revPBE run on Ca1 La1 O6 Ti2 (#225), in the CaLaRu2O6 lattice finished: DOS within ~0.2 eV of EF = 0.287 states/eV per atom
DFT (PBE) run on Co1 Ni2 Pt1 Si4 (#6), +1.6% [100] uniaxial strain finished: DOS within ~0.2 eV of EF = 0.283 states/eV per atom, ΔE vs. the undeformed cell = 1.379 meV/atom, longitudinal stress in uniaxial tension (+) or compression (−) = 2.114 GPa
SCAN run on Mg2 Pt1 (#225) finished: DOS within ~0.2 eV of EF = 0.278 states/eV per atom, average Fermi velocity = 9.911 10⁵ m/s
DFT (PBEsol) run on BaCaSb4 (Pm), +0.8% biaxial strain in the (001) plane (remark: doubtful) finished: DOS within ~0.2 eV of EF = 0.258 states/eV per atom
DFT (PBE) run on Co1 Fe2 Rh1 (#63), (001) in-plane biaxial strain of +3% finished: DOS within ~0.2 eV of EF = 0.916 states/eV per atom, spin polarisation of the electronic states near the Fermi level = -71.58 %, maximum local spin moment = 2.993 μB, mean biaxial stress (tension positive) = 8.406 GPa
DFT (PBEsol) run on hcp Ag (P63/mmc), started as hcp finished: DOS within ~0.2 eV of EF = 0.289 states/eV per atom, average Fermi velocity = 12.91 10⁵ m/s, total energy with respect to the R-3m structure = 2.31 meV/atom
PW91 run on Al3 Zr4 (#191), (0001) in-plane biaxial strain of -2.4% finished: DOS within ~0.2 eV of EF = 0.559 states/eV per atom
DFT-LDA run on Mn2 S3 Zn1 (#71), +1.5% [001] uniaxial strain (remark: not the ground state) finished: DOS within ~0.2 eV of EF = 0.563 states/eV per atom, spin polarisation of the electronic states near the Fermi level = -22.42 %, maximum local spin moment = 3.817 μB